First-principles data

Task: estimate the hybrid DFT (HSE06) result for a Zr_In center in indium monophosphide (in the q = +1 charge state).
Answer: diagonal element of the isotropic on-site force-constant matrix of Zr 13.1 eV/Å²

Q: What does DFT-PBEsol give for a Zr_In center in c-diindium trioxide (In site with C2 symmetry, charge state +1)?
A: The on-site force constant of Zr along the softest direction is 19.9 eV/Å², the intermediate principal value of the onsite force-constant tensor Φii of the zirconium atom is 21.4 eV/Å² and the largest eigenvalue of the on-site force-constant matrix of Zr is 21.4 eV/Å².

Q: What does DFT (r2SCAN) give for a Zr_Zn center in zinc monoxide (in the q = +2 charge state)?
A: The on-site force constant of Zr along the softest direction is 24.4 eV/Å², the intermediate principal value of the onsite force-constant tensor Φii of the zirconium atom is 30.6 eV/Å² and the largest eigenvalue of the on-site force-constant matrix of Zr is 30.6 eV/Å².

Q: What does hybrid DFT (HSE06) give for a Zr_Al center in aluminium arsenide (in the q = +1 charge state)?
A: The diagonal element of the isotropic on-site force-constant matrix of Zr is 13.1 eV/Å².

Q: What does hybrid DFT (HSE06) give for Zr on Si's site in β-Si3N4 (P63/m) (neutral) (remark: its small supercell probably lowers the symmetry)?
A: The on-site force constant of Zr along the softest direction is 26.2 eV/Å², the intermediate principal value of the onsite force-constant tensor Φii of the zirconium atom is 33.0 eV/Å² and the largest eigenvalue of the on-site force-constant matrix of Zr is 40.2 eV/Å².

Task: estimate the DFT (r2SCAN) result for Zr on Ga's site in alpha-Ga2O3 (R-3c) (charge +1).
Answer: on-site force constant of Zr along the softest direction 21.9 eV/Å², intermediate principal value of the onsite force-constant tensor Φii of the zirconium atom 28.0 eV/Å² and largest eigenvalue of the on-site force-constant matrix of Zr 28.0 eV/Å²

Q: What does hybrid DFT (HSE06) give for Zr on Ge's site in zinc-blende GeSi (F-43m) (ordered model, neutral, Zr relaxed off the site) (remark: from a small supercell, whose images affect the defect strongly)?
A: The on-site force constant of Zr along the softest direction is 5.8 eV/Å², the intermediate principal value of the onsite force-constant tensor Φii of the zirconium atom is 16.2 eV/Å² and the largest eigenvalue of the on-site force-constant matrix of Zr is 16.2 eV/Å².

Task: estimate the DFT-PBEsol result for a Zr_Hf center in monoclinic hafnium(IV) oxide (#14) (charge-neutral).
Answer: on-site force constant of Zr along the softest direction 22.1 eV/Å², intermediate principal value of the onsite force-constant tensor Φii of the zirconium atom 24.0 eV/Å² and largest eigenvalue of the on-site force-constant matrix of Zr 24.2 eV/Å²